With DFT (r2SCAN), we obtain for Au₂LaZn (Pnma) an EFG tensor eigenvalue V_zz for La of -7.26 ×10²¹ V/m², a η of the EFG at La of 0.93, a La quadrupolar coupling constant C_Q (absolute value) of 36.2 MHz, a highest La NQR frequency of 7.03 MHz, an EFG tensor eigenvalue V_zz for Zn of 3.16 ×10²¹ V/m² and a η of the EFG at Zn of 0.39.

Calculations on Al₁₁Mg₁₇Pt (Cm) with DFT (r2SCAN) (remark: metallic, and in good metals electrons carry most of the heat) yield a bulk/shear modulus ratio of 2.16, a longitudinal speed of sound of 5.92 km/s, a sound velocity v_T (shear mode) of 3.17 km/s, a v_m of 3.54 km/s, a T_Debye of 393 K and a minimum phonon thermal conductivity of 0.95 W m-1 K-1.

With DFT (r2SCAN), we obtain for As₆Cd₂La₃ (C2/m) a plasma frequency of 4.08 eV, an rms band velocity at the Fermi level of 12.1 ×10⁵ m/s, a resistivity–mean free path product (ρλ) of 36.9 ×10⁻¹⁶ Ω m², an ω_p,min of 0.48 eV, a maximum plasma frequency of 4.99 eV and a resistivity–mean free path product along the best axis of 24.7 ×10⁻¹⁶ Ω m².

Calculations on GdNpOP (Pmc2₁) with DFT (r2SCAN) yield a modulus of the Gd atomic spin moment with SO coupling of 6.85 μ_B and a modulus of the Np atomic spin moment with SO coupling of 3.14 μ_B.

With DFT (r2SCAN), we obtain for Co₃In₁₆Zr₄ (P4/mmm) a Fermi-level density of states of 0.44 per eV per atom.

Calculations on BrIr₂La₄ (R3̄m) with r²SCAN+rVV10 yield a formation energy of -1.03 eV per atom.

Calculations on Mg₆Rh₅Zn (Immm) with DFT (r2SCAN) yield a Rh 4d PDOS at E_F (states/eV/Rh atom) of 0.43 and a Zn 3d PDOS at E_F (states/eV/Zn atom) of 0.005.

Calculations on In₅La₅Zn₂ (C2/m) with DFT (r2SCAN) yield a L* of 81, a CIELAB a* of 0.00, a b* of 2 and a CIE 1976 a,b chroma of 2.

With DFT (r2SCAN), we obtain for AuNiZn₆ (P4/mmm) (remark: metallic, and in good metals electrons carry most of the heat) a bulk/shear modulus ratio of 3.25, a longitudinal speed of sound of 4.24 km/s, a sound velocity v_T (shear mode) of 1.98 km/s, a v_m of 2.23 km/s, a T_Debye of 277 K and a minimum phonon thermal conductivity of 0.80 W m-1 K-1.

Calculations on Lu₆O₁₂U (R3̄) with DFT (r2SCAN) yield an in-plane (ab) hole effective mass of 2.8 m_0 and a hole effective mass along the c axis of 14 m_0.

With DFT (r2SCAN), we obtain for Ni₂Sc₂Si₃ (Cmcm) a Sc 3d PDOS at E_F (states/eV/Sc atom) of 0.54, a Ni 3d PDOS at E_F (states/eV/Ni atom) of 0.51 and a Si 3p PDOS at E_F (states/eV/Si atom) of 0.22.

Calculations on CaCuGa (Imm2) with DFT (r2SCAN) yield an imaginary part of the dielectric constant due to interband transitions at 3 eV of 8.7 and an imaginary part of the dielectric constant due to interband transitions at 5 eV of 4.8.

With r²SCAN+rVV10, we obtain for CrTeSe (C2/m) a mean Cr Bader volume of 11.0 Å3, a mean Te Bader volume of 32.5 Å3 and a mean Se Bader volume of 28.4 Å3.

Calculations on Mg₄Pt₂Zn (R3̄m) with DFT (r2SCAN) yield an ε_1 at 633 nm of -16 and an imaginary part of the dielectric function at 633 nm of 16.

With r²SCAN+U shifted to the HSE06 gap, we obtain for Cl₅ORb₂U (I4mm) an index of refraction at 589 nm for light polarized perpendicular to the c-axis of 1.70 and a refractive index n_c at 589 nm of 1.72.

With DFT (r2SCAN), we obtain for BeH₅La (Imm2) a L* of 55, a CIELAB a* of 0.00, a b* of -2 and a CIE 1976 a,b chroma of 2.

Calculations on BeCdO₂ (Pna2₁) with DFT (r2SCAN) yield an electron density-of-states effective mass of 0.34 m_0, an electron effective density of states (Nc) at 300 K of 4.9e+18 per cm³, an energy separation to the next conduction band of 3.16 eV, a m_h* of 1.9 m_0, a valence-band density-of-states effective mass of 4.2 m_0 and an effective valence band density of states (300 K) of 2.2e+20 per cm³.

With r²SCAN+rVV10, we obtain for Br₈NbRbTl₂ (P2/m) a calculated bandgap of 0.75 eV.

Calculations on ScMg2 (I41/amd) with DFT (r2SCAN) yield a magnetic moment per atom of 0.00 μB per atom.

With DFT (r2SCAN), we obtain for Na₄Cr₂O₈·3H₂O (Fdd2) a hole effective mass along the a axis of 9.6 m_0 and a hole effective mass along the c axis of 17 m_0.

Calculations on AlLa₅Te₄ (I4/m) with r²SCAN+rVV10 yield a wavelength of the reflectance dip of 440 nm and a reflectance at the dip of 20 %.

Calculations on CsCl-type ruthenium monosilicide with DFT (r2SCAN) yield a volume of 12.4 Å3/atom.

With r²SCAN+U+rVV10, we obtain for C₄H₁₂CoO₉ (Cc) an average Bader charge of Co of 1.49 e, an average Bader charge of H of 0.55 e, an average Bader charge of C of 0.83 e and an average Bader charge of O of -1.27 e.

Calculations on YTi2Co3 (P4/mmm) with DFT (r2SCAN) yield a L* of 77, a CIELAB a* of 0.00, a b* of -3 and a CIE 1976 a,b chroma of 3.